Computed values

r2SCAN gives Ta at the coincidence interface of Rh(111) with bcc Ta(110) (most stable site, one solute atom per 0.75 nm², matched at 6:5 surface cells, rotated by 19.5°, Ta strained by -0.4% and -2.4%) (remark: an idealized interface, with no sites tried inside the Ta) a shortest Ta–Rh interatomic distance involving the solute of 2.64 Å, a QTAIM charge of the Ta solute of 1.61 e and a tantalum solute atomic volume from Voronoi analysis of 14.0 Å³.
r²SCAN on r²SCAN+rVV10 geometries gives a Si atom (in Cl5Si2; bonded to 3 Cl and Si) of reacted Si2Cl6 (split into Cl5Si2 (on O) and Cl (on Zn)) on ZnO(0001) (wurtzite, hydroxylated, 5.6 bridging OH/nm²) (coverage 0.92 per nm²) (remark: the slab has an unscreened polarization field; other products may be lower) a ground-state q_Bader(Si) of 1.88 e, a QTAIM charge of Si in the presence of the core hole, including the hole's charge of 1.32 e and an increase in the adsorbate's Bader electron population with the core hole (an overestimate of the charge transfer) of 0.18.
PBE0-D3(BJ)/SMD//B3LYP-D4 with no outer waters gives the aqueous conversion of [Sn(C2O4)(OH)3(H2O)]⁻ (distorted octahedral, singlet, ligand bound by 2 carboxyl O) to [Sn(C2O4)(OH)3]⁻ (trigonal bipyramidal, singlet, ligand bound by 2 carboxyl O) (balanced by liquid water; ligand, in any protonation state: oxalate) (remark: not checked against measurements) a standard Gibbs free energy change at 25 °C of 8.0 kJ/mol.
r²SCAN ΔSCF on r²SCAN+rVV10 geometries gives a surface Ru atom (bonded to 3 H and 9 Ru, and to Al of the adsorbate; level with the adsorbate-free surface's top heavy atom) beside intact adsorbed AlH3(NMe3) on H/Ru(0001) (1 ML, fcc hollow) (coverage 0.99 per nm²) (remark: its lab check passed, but had no case like this) a BE(Ru 3d5/2) relative to the Fermi edge with single-line experimental calibration of 279.57 eV, a binding energy offset of the ruthenium 3d5/2 photoemission peak from the substrate's own peak of -0.43 eV, an initial-state contribution to the substrate-referenced ruthenium 3d5/2 binding-energy shift of -0.38 eV and a core-hole screening contribution to the Ru 3d5/2 BE shift relative to the substrate signal of -0.05 eV.
r2SCAN gives an extra Ag atom in hydrogenated amorphous silicon carbonitride (SiCN:H) with 39% H (charge +2, mean over cells' lowest sites) (remark: the glass is a bond-switching model; charge or spin leaves the guest in some cells) a Bader charge of Ag of 0.58 e and a total spin moment M_tot of 1 Bohr magnetons.
r2SCAN gives an O atom (bonded to 4 Zn; 3.66 Å from the defect) at interstitial H (charge -1; as a hydroxyl; nearest metals Zn at 2.2 Å, Zn at 2.4 Å, In at 2.5 Å, Zn at 2.7 Å and In at 2.7 Å) in amorphous 5:1:6 indium-gallium-zinc oxide (remark: such values missed their lab check; a learned potential made the glass; it may ionize in a larger cell; metals trap two of the electrons, and in HSE06 such forms are almost never as stable as charge +1) a ¹⁷O quadrupole coupling C_Q (eQV_zz/h) of 1.93 MHz and a η (EFG) of 0.46.
ωB97X-D3(BJ) gives the transition state of the gas-phase protolysis Hf(OH)I3 + H2O → Hf(OH)2I2 + HI (singlet path) a distance between the H and I atoms of the bond being made of 1.71 Å and a Mayer bond order (MBO) of the H–I bond being formed of 0.76.
LAK on r²SCAN geometries gives an O atom (bonded to 2 In and 1 Ga; 2.39 Å from the defect) at an O vacancy (charge 0; the missing O was bonded to 3 In; nearest metals In at 1.9 Å, In at 1.9 Å, In at 2.5 Å, In at 3.0 Å and Ga at 3.4 Å) in amorphous In-Ga-Zn oxide (In:Ga:Zn = 3:2:1) (remark: such values missed their lab check; a learned potential made the glass) a ¹⁷O quadrupole coupling C_Q (eQV_zz/h) of 5.35 MHz.
ωB97M-V/C-PCM//B3LYP-D4 predicts that Si–Ge bond oxidation in Si(GeH₃)(OH)₂-GeH₃ (SiGe cluster model) by aqueous H₂O₂ (6 further explicit waters, etchant at 1 mol/L, multistep oxidation) (remark: this method missed its lab check) has a ΔG of the reactant complex vs. separated reactants (25 °C) of 13.8 kJ/mol, a relative Gibbs energy of TS1 (Si-O bond forming and H transfer, 25 °C, separated reactants taken as zero) of 72.1 kJ/mol, a Gibbs free energy change for forming the intermediate adduct from the separated reactants at 25 °C of 73.1 kJ/mol, a Gibbs energy of the second transition state relative to the separated reactants, Ge-O forms, Si-Ge breaks, O-O breaks and 2 H transfers, 25 °C of 90.8 kJ/mol and a ΔG of the product complex vs. separated reactants (25 °C) of -451.7 kJ/mol.
HSE06 gives Fe on Ga's site next to Zn on Ga's site in wurtzite GaN (P63mc) (charge -1, spin 5/2, about Cs symmetry, nucleus: Ga with 4 N at 1.91 to 1.96 Å, 3.19 Å from the atom with the most spin, mean of 2 alike) (remark: the isotropic part lacks core polarization) a smallest-magnitude principal value of the ⁶⁹Ga hyperfine tensor of 4.64 MHz, a middle principal value of A(⁶⁹Ga) by magnitude of 5.44 MHz and a largest-magnitude principal value of the ⁶⁹Ga hyperfine tensor of 7.64 MHz.
LAK on r²SCAN geometries gives Sn-substituted α-Ga₂O₃ (R-3c, 1.56% Sn on the Ga site, 6.5×10²⁰ cm⁻³) (periodic array of neutral dopants, at the undoped r2SCAN lattice, no spin-orbit coupling) (remark: the same calculation in HSE06 missed its lab check) a computed energy gap change due to doping, between the band edges of host character of -0.038 eV.
RPBE//rev-vdW-DF2 predicts that the WO₂Cl₂* → WOCl₂* + O* step on Si-terminated t-WSi₂(112) at a CH₃ precoverage of 4.8 nm⁻² (1.24 nm² cell) (remark: the surface itself rearranges; the layer rearranges into a higher form than its reference, and a lower one may exist; the saddle has no imaginary mode on a rigid slab; the reactant is unbound in this method, so this means little) has a transition-state energy relative to the adsorbed reactant of 0.05 eV.